Pd5Au4Ag2 (010) (P-1, #2), 14.5-Å-thick slab | PBEsol | work function: 5.1 eV
RuCo2Al (110) (Fm-3m, #225), 6.1-Å-thick slab | TASK (remark: doubtful) | work function: 4.5 eV